Computed values

Task: estimate the r²SCAN result for InB3P2As2 (Amm2).
Answer: mean density of states in a window of roughly ±0.4 eV centred on EF 0.036 states/eV per atom

Q: What does r2SCAN+SOC give for Sr substituting for Ca in Ca2LaIn9 (P4/mmm) (1 in 4)?
A: The mean density of states in a window of roughly ±0.4 eV centred on EF is 0.480 states/eV per atom.

Q: What does SCAN+rVV10 give for a neutral Ni interstitial in PdNiIn2Bi (P3m1) (30-atom cell)?
A: The mean density of states in a window of roughly ±0.4 eV centred on EF is 0.472 states/eV per atom.

Q: What does MS1 give for Cu incorporated on the Ir sublattice (site 2 of 3) in Ca₂MnIr₄P₃ (P4̄m2) (with 25% copper) (remark: not the ground state)?
A: The mean density of states in a window of roughly ±0.4 eV centred on EF is 0.573 states/eV per atom, the degree of spin polarisation around EF is 5.93 %, the total spin moment per cell is 3.123 μ_B and the largest local magnetic moment (spin contribution) is 3.214 μ_B.

Q: What does vdW-DF-C09 give for Ba substituting for K in KTiF2Cl2 (P4/mmm) (1 in 4)?
A: The mean density of states in a window of roughly ±0.4 eV centred on EF is 0.383 states/eV per atom, the degree of spin polarisation around EF is 98.92 %, the total spin moment per cell is 4.998 μ_B and the largest local magnetic moment (spin contribution) is 1.132 μ_B.

Task: estimate the r²SCAN result for BaCaRu₃O₁₀ (Cm) (remark: doubtful).
Answer: mean density of states in a window of roughly ±0.4 eV centred on EF 0.297 states/eV per atom, degree of spin polarisation around EF 16.63 % and largest local magnetic moment (spin contribution) 1.087 μ_B

Task: estimate the r²SCAN result for CuMnNiGeO₆ (R3) (remark: not the ground state).
Answer: mean density of states in a window of roughly ±0.4 eV centred on EF 0.239 states/eV per atom, degree of spin polarisation around EF -95.39 % and largest local magnetic moment (spin contribution) 2.856 μ_B

Task: estimate the GGA-PBEsol result for YSc₅SiSe₃S₂ (Cm).
Answer: mean density of states in a window of roughly ±0.4 eV centred on EF 0.435 states/eV per atom